DFT results

free-standing (111) slab of polar orthorhombic (Pca21) Hf0.5Zr0.5O2 with 4 cation layers, c as the polar axis, Hf layers alternating with Zr layers, 45 Å² surface cell with 4 H2O added to each side and 1 H⁺ removed from the positive side and placed on the negative side / r2SCAN+rVV10 (remark: not checked against measurements; some molecules are loosely bound and turn easily; sensitive to the arrangement of H; the k-mesh can miss a band edge) / electron affinity (from the bulk band edge, polarization's positive face): 1.38 eV / electron affinity (from the bulk band edge, polarization's negative face): 0.77 eV
free-standing (001) slab of antipolar orthorhombic (Pbca) HfO2 with 6 cation layers, Miller indices referred to a 10.0 × 5.2 × 5.0 Å cell, 2 H2O adsorbed per 52 Å² surface cell on each side / r2SCAN+rVV10 (remark: not checked against measurements; sensitive to the arrangement of H; the k-mesh can miss a band edge) / electron affinity (from the bulk band edge, face with the higher vacuum level): 2.59 eV / electron affinity (from the bulk band edge, face with the lower vacuum level): 2.20 eV